* Au2O4SiZn (I-4), on the lattice of Ag2ZnSiO4: SevenNet-l3i5 (machine-learned potential) min. optical phonon freq. at Γ (imag. as negative) -52.52 cm^-1
* AsNa2Rb (R-3m): PBEsol min. optical phonon freq. at Γ (imag. as negative) 39.23 cm^-1
* As4GeHg2Si (I-4), +2% uniaxial strain along [001]: PET-OMat-S (machine-learned potential) min. optical phonon freq. at Γ (imag. as negative) 22.75 cm^-1
* MgSn2S3 (P-3m1): PET-MAD-S 1.6 (machine-learned potential) min. optical phonon freq. at Γ (imag. as negative) 56.02 cm^-1